AlCu₁₂Sn₃ (P6̄m2)
functional: r2SCAN
remark: doubtful
mixing energy relative to Cu₃Sn and Cu₃Al in the P63/mmc structure: 16.88 meV/atom